DFT results

- Au2In3 (P-3m1): HSE06 hybrid DFT calculated energy gap 0.00 eV
- A-type Lu2O3 (P-3m1): r2SCAN meta-GGA mh* (harmonic average over directions) 0.940 m0
- Cu2PdTa (Pmmn): DFT (PBEsol) formation energy from the elements -0.11 eV per atom
- BaGe2 (P-3m1): WC reflectance (589 nm) 47.94 %, refractive index at 589 nm 4.026, extinction coefficient at 589 nm 2.382, refractive index at 193 nm 0.624, extinction coefficient at 193 nm 1.973
- Co3Ge2RuSi2Y2 (Pmm2), SL with (m, n) = (1, 1): PET-OMat-S (machine-learned potential) volume per atom 15.8 Å³ per atom
- GaMo6Rh (Pm-3): TM volume per atom 15.1 Å³ per atom
- CoMoRhTa (Pmmm): DFT (PBEsol) density of states within about 0.4 eV of the Fermi energy 0.898 states/eV per atom, Hill shear modulus 102.3 GPa, Young's modulus E in the Hill approximation 272.2 GPa, highest phonon frequency at q = 0 for the cell used in the calculation 251.1 cm^-1, polycrystalline Poisson's ratio ν (Hill average) 0.331, longitudinal acoustic velocity (polycrystalline average) 5.569 km/s
- F6FeNa2Zn (C2/m), SL with (m, n) = (1, 1): r2SCAN-L magnetic moment per atom 0.40 Bohr magnetons per atom
- NiRh4 (I4/mmm): r2SCAN meta-GGA calculated energy gap 0.00 eV
- CoFe2Ge (F-43m): PBEsol+DMFT largest long-lived d-shell local moment in the paramagnetic state 2.491 μB, largest instantaneous d-electron local moment 2.708 μB
- Mn2Ta4VW (P4/mmm), SL with (m, n) = (1, 1): r2SCAN meta-GGA volume per atom 15.3 Å³ per atom
- C2N2NbVZr2 (Pmm2), SL with (m, n) = (1, 1): SevenNet-0 (machine-learned potential) elastic-constant Debye temperature TD 576.9 K
- NbPd2 (Immm): MS-PBEl reflectance (589 nm) 53.56 %, refractive index at 589 nm 3.744, extinction coefficient at 589 nm 3.122, refractive index at 193 nm 1.037, extinction coefficient at 193 nm 2.438
- Hf2NiCu3AlGa (P3m1), 3 + 3 superlattice: r2SCAN meta-GGA volume per atom 14.7 Å³ per atom
- Li2MnBr2Cl2 (Cmmm), 1 + 1 superlattice: SevenNet-l3i5 (machine-learned potential) formation energy from the elements -1.43 eV per atom
- In3Ni4Sn3 (P2/c), SL with (m, n) = (2, 2): DFT (PBEsol) density of states within about 0.4 eV of the Fermi energy 0.411 states/eV per atom, Hill shear modulus 37.55 GPa, Young's modulus E in the Hill approximation 100.7 GPa, polycrystalline Poisson's ratio ν (Hill average) 0.341, longitudinal acoustic velocity (polycrystalline average) 4.210 km/s, polycrystalline transverse sound velocity 2.069 km/s
- RhAl4 (I4/m): MACE-MPA-0 (machine-learned potential) bulk elastic modulus 129 GPa
- Cd5S2Te4Zn (P3m1): DFT (PBEsol) calculated energy gap 0.15 eV
- BiHfTe, two-dimensional crystal, two monolayers stacked with a 180° twist, tellurium above bismuth: rev-vdW-DF2 (remark: doubtful) vacuum work function 4.77 eV
- RhTi2 (C2/m): r2SCAN meta-GGA formation energy from the elements -0.55 eV per atom
- B4VW (Pmmm), SL with (m, n) = (1, 1): TASK density of states within about 0.4 eV of the Fermi energy 0.398 states/eV per atom
- Co2Mn (Fd-3m): DFT (PBEsol) density of states within about 0.4 eV of the Fermi energy 1.106 states/eV per atom, spin polarization ratio near the Fermi energy -38.12 %, highest spin magnetic moment among all atomic sites 3.258 μB
- GaNbW (I4mm): r2SCAN meta-GGA crystallographic density Dx 11.77 g/cc, ⟨dNN⟩ 2.764 Å, a-axis lattice constant 3.373 Å, unit cell dimension c 8.593 Å, average bond length from W to its 10 closest atoms 2.792 Å
- C4LaY (P4/nmm), SL with (m, n) = (2, 2): r2SCAN-L calculated energy gap 0.00 eV